r2SCAN+rVV10 gives C2 K1 Lu1 O6 (C2/c) a ΔH_f of -2.34 eV per atom.
DFT-r2SCAN predicts that Eu1 S4 Y3 (Pmmm) has a net magnetic moment μ of 0.00 Bohr magnetons per atom.